When scission of surface-bound CHC(C)C(CH3)CO into surface-bound CCC(CH3)CO and CH on Ru(10-15) is calculated with r²SCAN+rVV10//rev-vdW-DF2 (remark: the same calculation in rev-vdW-DF2 missed its lab check), the forward barrier E_a,fwd, referenced to the adsorbed reactant is 1.29 eV.
When the reaction C2H4* → CH2CH* + H* on Si-terminated PtSi(011) (axes b < a < c) is calculated with r²SCAN+rVV10//rev-vdW-DF2 (remark: the same calculation in rev-vdW-DF2 missed its lab check), the forward barrier E_a,fwd, referenced to the adsorbed reactant is 1.75 eV and the transition-state energy relative to the gas-phase reactant is -0.39 eV.
We ran r²SCAN+rVV10//rev-vdW-DF2 on SiH3N(CH3)2* dissociation to SiH2N(CH3)2* + H* over the Ru/Si-terminated CsCl-type RuSi(110) slab (remark: the same calculation in rev-vdW-DF2 missed its lab check; the saddle has no imaginary mode on a rigid slab; it probably has a faster way to split) and found that its forward barrier E_a,fwd, referenced to the adsorbed reactant is 0.17 eV and its transition-state energy relative to the gas-phase reactant is -2.15 eV.
We ran optB88-vdW//rev-vdW-DF2 on the reaction CH3CH* → CH3* + CH* on Si-terminated C54-TiSi2(111) (remark: the same calculation in rev-vdW-DF2 missed its lab check) and found that its forward barrier E_a,fwd, referenced to the adsorbed reactant is 1.76 eV.
We ran r²SCAN+rVV10//rev-vdW-DF2 on the reaction CHCHCC* → CCHCC* + H* on Al/Co-terminated CoAl(110) (remark: the same calculation in rev-vdW-DF2 missed its lab check; the slab's lower magnetic state isn't used) and found that its forward barrier E_a,fwd, referenced to the adsorbed reactant is 0.56 eV.
We ran rev-vdW-DF2 on the elementary step SiHCl2* + * → SiHCl* + Cl* on Rh(211) (remark: this method missed its lab check) and found that its forward barrier E_a,fwd, referenced to the adsorbed reactant is 0.01 eV.
When the reaction Ir(CH2CHCH)* → Ir* + CH2CHCH* on Ir(111) is calculated with RPBE//rev-vdW-DF2 (remark: the saddle has no imaginary mode on a rigid slab), the forward barrier E_a,fwd, referenced to the adsorbed reactant is 1.17 eV.
We ran r²SCAN+rVV10//rev-vdW-DF2 on the reaction Ti(NH3)F2* → Ti(NH3)F* + F* on N/Ti-terminated TiN(100) (remark: the same calculation in rev-vdW-DF2 missed its lab check) and found that its forward barrier E_a,fwd, referenced to the adsorbed reactant is 1.45 eV.
We ran rev-vdW-DF2 on the splitting of surface-bound SiH2I into surface-bound SiHI and one hydrogen adatom on the nickel/silicon-terminated (010) face of NiSi (b the shortest axis, c the longest) (remark: this method missed its lab check; the barrier may be too low, as DFT didn't follow the whole path) and found that its forward barrier E_a,fwd, referenced to the adsorbed reactant is 0.34 eV.
When the reaction Ni(iPr-amd)2* → Ni(CH3CH(CH3)NC(CH3)NC(CH3)CH3)(iPr-amd)* + H* on Ni-terminated δ-Ni2Si(100) (axes b < a < c) (iPr-amd: N,N'-diisopropylacetamidinate) is calculated with rev-vdW-DF2 (remark: this method missed its lab check; the barrier may be too low, as DFT didn't follow the whole path), the forward barrier E_a,fwd, referenced to the adsorbed reactant is 0.90 eV and the transition-state energy relative to the gas-phase reactant is -2.30 eV.
We ran rev-vdW-DF2 on the reaction CH3CH2CH* → CH3CH2C* + H* on Si-terminated tetragonal MoSi2(112) (remark: this method missed its lab check) and found that its forward barrier E_a,fwd, referenced to the adsorbed reactant is 0.71 eV.
When Al–Cl bond scission on Al-terminated Al3Ti(110) (*Al(CH3CH(CH2)CH3)Cl2 → *Al(CH3CH(CH2)CH3)Cl + *Cl) is calculated with RPBE//rev-vdW-DF2, the forward barrier E_a,fwd, referenced to the adsorbed reactant is 0.17 eV and the transition-state energy relative to the gas-phase reactant is -0.59 eV.